DFT results

transition-state theory on r²SCAN+rVV10 predicts that the reaction BuSH → SBu* + H* (by S-H scission, on the surface's metal atoms; BuSH = butanethiol) on clean TiN(100) surface (at a gas pressure of 10 Pa, in a 1.16 nm² simulation cell) (remark: this method missed its lab check on sticking probabilities; a structure isn't fully relaxed; assumes that the H is carried off) has a log10 of the net rate per site in s⁻¹, ignoring competing reactions (150 °C) of 4.4, a log10 of the net rate per site in s⁻¹, ignoring competing reactions (250 °C) of 4.0, a log10 of the net rate per site in s⁻¹, ignoring competing reactions (350 °C) of 3.5 and a log10 of the net rate per site in s⁻¹, ignoring competing reactions (450 °C) of 3.1. transition-state theory on rev-vdW-DF2//r²SCAN+rVV10 predicts that the reaction N-H* + AlH3(NMe3) → N-AlH2(NMe3)* + H2 (AlH3(NMe3) = trihydrido(trimethylamine)aluminium) on amorphous Si3N4 with surface densities of 4.3 NH2 and 4.3 NH per nm² (at a gas pressure of 10 Pa, in a 1.16 nm² simulation cell) (remark: this method missed its lab check on sticking probabilities; its edge-sharing tetrahedra may be unusually reactive; one patch of a glass that a learned potential made; the slab has a lower form; with estimated vibrations) has a log10 of the net rate per site in s⁻¹, ignoring competing reactions (150 °C) of -3.1, a log10 of the net rate per site in s⁻¹, ignoring competing reactions (250 °C) of -2.4, a log10 of the net rate per site in s⁻¹, ignoring competing reactions (350 °C) of -1.9 and a log10 of the net rate per site in s⁻¹, ignoring competing reactions (450 °C) of -1.6. transition-state theory on optB88-vdW//r²SCAN+rVV10 predicts that the reaction MoCl5 → MoCl4* + Cl* at a full inhibitor layer of 1-octanethiol (bound by OctSH + OH* → C8H17S* + H2O; 4.5 per nm²), less one molecule per cell, on amorphous Al2O3 with 7.2 OH per nm² (1.11 nm² cell, gas at 10 Pa) (remark: not checked against measurements; a product has no bond to the surface, and might desorb; a surface atom is drawn up, over an unknown barrier; from a constrained structure, not a true saddle; one patch of a glass that a learned potential made; the product can fall back, so it assumes a further step that takes 1 s; the slab has a lower form; with estimated vibrations) has a log10 of the net rate per site in s⁻¹, ignoring competing reactions (250 °C) of -9.9, a log10 of the net rate per site in s⁻¹, ignoring competing reactions (400 °C) of -10.8 and a log10 of the net rate per site in s⁻¹, ignoring competing reactions (550 °C) of -11.3. transition-state theory on rev-vdW-DF2//r²SCAN+rVV10 predicts that the reaction MoCl5 → MoCl4* + Cl* at a full inhibitor layer of C6H6 (bound by C6H6 → C6H5* + ½ H2; 2.7 per nm²) on clean tungsten (110) surface (at a gas pressure of 10 Pa, in a 1.48 nm² simulation cell) (remark: not checked against measurements; each molecule is taken to wait as the bound ion; from a constrained structure, not a true saddle; the adsorbed precursor is ionized, so this holds only at about one per cell; the inhibitors move aside, over an unknown barrier; the product can fall back, so it assumes a further step that takes 1 s; the rate leaves out the wait in a deeper state, so may be far too fast; the top may be a constrained point on the way into the layer; with estimated vibrations) has a log10 of the net rate per site in s⁻¹, ignoring competing reactions (250 °C) of -0.7, a log10 of the net rate per site in s⁻¹, ignoring competing reactions (400 °C) of -0.9 and a log10 of the net rate per site in s⁻¹, ignoring competing reactions (550 °C) of -3.1. transition-state theory on rev-vdW-DF2//r²SCAN+rVV10 gives the reaction MoCp2H2 → MoH(C5H5)2* + H* (MoCp2H2 = bis(cyclopentadienyl)dihydridomolybdenum) at a full inhibitor layer of acetic acid (bound by AcOH → C2H3O* + O* + ½ H2; 3.9 per nm²), less one molecule per cell, on clean molybdenum (110) surface (at a gas pressure of 10 Pa, in a 1.54 nm² simulation cell) (remark: not checked against measurements; a higher saddle may lie on the way; an unconfirmed saddle; assumes that the H is carried off; the inhibitors move aside, over an unknown barrier; with estimated vibrations) a log10 of the net rate per site in s⁻¹, ignoring competing reactions (150 °C) of 4.1, a log10 of the net rate per site in s⁻¹, ignoring competing reactions (250 °C) of 3.5 and a log10 of the net rate per site in s⁻¹, ignoring competing reactions (350 °C) of 2.8. transition-state theory on optB88-vdW//r²SCAN+rVV10 predicts that the reaction CH3O3S* + H* → MeSO3H at a full inhibitor layer of methanesulfonic acid (bound by MeSO3H + OH* → CH3SO3* + H2O; 3.4 per nm²) on amorphous SiO2 with 4.1 OH per nm² (1.45 nm² cell) (remark: r2SCAN+rVV10 missed its lab check on layers' densities and losses; one patch of a glass that a learned potential made; the adsorbed product is no minimum; the loss may only thin the layer; the products lie above the transition state; the slab has a lower form) has a log10 of the net rate per site in s⁻¹, ignoring competing reactions (150 °C) of -4.9, a log10 of the net rate per site in s⁻¹, ignoring competing reactions (250 °C) of -0.5, a log10 of the net rate per site in s⁻¹, ignoring competing reactions (350 °C) of 2.5 and a log10 of the net rate per site in s⁻¹, ignoring competing reactions (450 °C) of 4.6. transition-state theory on HSE06-D3(BJ)//r²SCAN+rVV10 predicts that the reaction HfCl4 → HfCl3* + Cl* at a full inhibitor layer of bis(dimethylamino)dimethylsilane (bound by SiMe2(NMe2)2 + H* → SiC4H12N* + C2H7N; 1.7 per nm²) on amorphous HfO2 surface with an OH density of 6.7 nm⁻² (at a gas pressure of 10 Pa, in a 1.19 nm² simulation cell) (remark: not checked against measurements; includes a rearrangement of the surface; one patch of a glass that a learned potential made; the product can fall back, so it assumes a further step that takes 1 s; with estimated vibrations) has a log10 of the net rate per site in s⁻¹, ignoring competing reactions (150 °C) of -10.9, a log10 of the net rate per site in s⁻¹, ignoring competing reactions (250 °C) of -8.6 and a log10 of the net rate per site in s⁻¹, ignoring competing reactions (350 °C) of -7.0. transition-state theory on rev-vdW-DF2//r²SCAN+rVV10 predicts that the reaction [C4H10O3P]H* + Ru(EtCp)2 → [C4H10O3P]Ru(EtCp)* + EtCpH (Ru(EtCp)2 = bis(ethylcyclopentadienyl)ruthenium) at a full inhibitor layer of butylphosphonic acid (bound by BuPO3H2 + OH* → PC4H10O3* + H2O; 4.5 per nm²) on hydroxylated (-111) surface of monoclinic ZrO2, with 4.5 bridging OH groups per nm² (at a gas pressure of 10 Pa, in a 1.33 nm² simulation cell) (remark: not checked against measurements; the reference layer relaxed to a lower form; with estimated vibrations) has a log10 of the net rate per site in s⁻¹, ignoring competing reactions (150 °C) of -31.2, a log10 of the net rate per site in s⁻¹, ignoring competing reactions (250 °C) of -25.6 and a log10 of the net rate per site in s⁻¹, ignoring competing reactions (350 °C) of -21.8.